Calculated properties

Crystal; Method; Result
H* + WO2Cl2* → HCl* + WO2Cl* on Si-terminated tetragonal WSi2(112); rev-vdW-DF2; "transition-state W–Cl bond length for the bond being broken 2.68 Å; Cl-H bond length in the transition state (forming bond) 1.46 Å; imaginary frequency of the transition state (magnitude, rigid slab) 191 cm-1; Q_ads^TS (Bader, net) -1.63 e; ZPE correction to the forward barrier -0.09 eV"
the reaction WOCl4* + SiH3* → WOCl3* + SiH3Cl* on W(110); rev-vdW-DF2; "transition-state W–Cl bond length for the bond being broken 3.75 Å; Cl-Si bond length in the transition state (forming bond) 2.12 Å; imaginary frequency of the transition state (magnitude, rigid slab) 54 cm-1; Q_ads^TS (Bader, net) -1.86 e; ZPE correction to the forward barrier 0.02 eV"